When Pb2HgICl3 (Cm) is calculated with vdW-DF2, the m_h* (harmonic average over directions) is 0.742 mₑ. When Au6PdZn (I4/mmm) is calculated with MS0 (remark: doubtful), the D(E) averaged from about 0.2 eV below to about 0.2 eV above E_F is 0.327 states/eV per atom. When Mo2CSi (P63/mmc) is calculated with PBEsol+SOC, the D(E) averaged from about 0.2 eV below to about 0.2 eV above E_F is 0.605 states/eV per atom. We ran HSE06 on Sr2Ca2Pb2P2BiSb (Cm) (remark: without LO-TO splitting) and found that its highest-frequency Γ mode without LO–TO splitting is 243 1/cm. When SnZr2S2Se4 (P3m1) (uniaxial strain ε = -1.2% along [11-20]) is calculated with LDA, the theoretical band-gap energy is 0.00 eV. When ZnVZr2 (P4/mmm) is calculated with r2SCAN, the volume per atom is 18.3 Å³/atom. When InLuRb2I6 (Fm-3m) is calculated with PBEsol, the volume per atom is 46.8 Å³/atom. We ran PBEsol on ZnCaGe (P63/mmc) and found that its frequency of the lowest Γ-point optical mode (negative values denote imaginary frequencies) is 38.25 1/cm. When La2CoRhSi6 (Amm2) is calculated with r2SCAN+rVV10, the ΔH_f is -0.77 eV per atom. When AgBaP (P63/mmc) is calculated with HSEsol, the theoretical band-gap energy is 0.68 eV. We ran HLE16 on ordered In0.5Ga0.5Se0.75S0.25 (Pm) and found that its conduction-band effective mass is 0.59 mₑ. When Zn2Be3SeTe4 (R3m) is calculated with HSE06, the volume per atom is 23.8 Å³/atom. We ran PBEsol on SnGe4Se4Te (R3m) (+0.75% biaxial strain in the (0001) plane) (remark: without LO-TO splitting) and found that its highest-frequency Γ mode without LO–TO splitting is 184 1/cm. We ran DD-r2SCANH on InSc4AlN6 (P3m1) and found that its theoretical direct gap E_g,dir is 2.373 eV. When TaCsAs2 (I-42d) is calculated with LDA (remark: without LO-TO splitting), the highest-frequency Γ mode without LO–TO splitting is 316 1/cm. We ran BLYP on gamma-magnesium orthogermanate and found that its frequency of the lowest Γ-point optical mode (negative values denote imaginary frequencies) is 196.5 1/cm.